Simulation summary

Within r2SCAN+U, SrBiFeTiO6 (#146) is found to have a net spin moment of 0.00 μ_B/atom.

Within r2SCAN meta-GGA, AcGaWO6 (#149) is found to have an electron effective mass in the ab plane of 0.79 m_0 and a me* along c of 2.4 m_0.

Within r2SCAN meta-GGA, WSb2O6 (#2) is found to have a number of 5d electrons per tungsten atom in filled states of 3.1, an occupied W 5d band center relative to the valence band maximum of -5.02 eV, a number of 5s electrons per antimony atom in filled states of 1.6, an occupied Sb 5s band center relative to the valence band maximum of -5.81 eV, a number of 5p electrons per antimony atom in filled states of 1.5 and an occupied Sb 5p band center relative to the valence band maximum of -3.53 eV.

Within r2SCAN meta-GGA, Li10PbSi2O10 (#12) is found to have a b-axis hole mass mh,b of 2.7 m_0 and a hole effective mass along the c axis of 6.7 m_0.